## Nb10Mo in C2/m
DFT (PBEsol) results
atomic volume: 17.3 Å³/atom

## WYAs3 in P2_1/m, -1.5% biaxial strain in the (001) plane, other dimensions held
r2SCAN meta-GGA results
power reflection coefficient at 589 nm: 38.48 %
index of refraction n for 589 nm light: 2.705
extinction coefficient k at 589 nm: 1.965
index of refraction n for 193 nm light: 1.523
extinction coefficient k at 193 nm: 1.653